r2SCAN+rVV10 predicts that In2SeS (space group R3m) has a DOS effective mass of electrons m_de of 0.15 m₀, a minimum directional electron effective mass of 0.13 m₀, a maximum directional electron effective mass of 0.18 m₀, a CB to CB+1 separation ΔE at the CBM k-point of 1.84 eV, a hole density-of-states effective mass of 0.93 m₀ and a smallest principal effective mass of holes of 0.15 m₀. r²SCAN gives ThSe (space group P-6m2) a magnetic moment of 0.00 μ_B/atom. r2SCAN+rVV10 gives VO2F (space group No. 46) a calculated electronic band gap of 1.50 eV. r2SCAN+rVV10 predicts that La4O4TeS (space group No. 123) has a magnetic moment of 0.00 μ_B/atom. r2SCAN, of the electrons alone, at long wavelengths gives SrNpN3 (space group Ibam) a refr. index of 3.484 and a n_max − n_min of 0.951. HSE predicts that LiAgGa2S4 (space group No. 82) has a calculated smallest valence-to-conduction band separation at the same k-point of 3.21 eV. derived from G0W0@r2SCAN (with r2SCAN's spin-orbit coupling added) gives BiSF (space group P4/nmm) a calculated absolute deviation of the G0W0 bandgap with spin-orbit coupling from 1.7 eV of 0.27 eV. r2SCAN+rVV10 gives TlLu(SO4)2 (space group No. 147) (remark: without LO-TO splitting) a top zone-centre optical mode of 1275 1/cm. HSE predicts that CsCuO2 (space group No. 63) has an E_f of -0.94 eV per atom. r2SCAN, of the electrons alone, at long wavelengths predicts that PdZrSe2 (space group No. 156) has a refr. index of 4.506 and a n_max − n_min of 1.154. GGA-PBEsol gives CaDyS2 (space group No. 227) a compression modulus of 82 GPa. r2SCAN+rVV10 predicts that In3Se2Cl5 (space group No. 146) has an E_f of -1.18 eV per atom.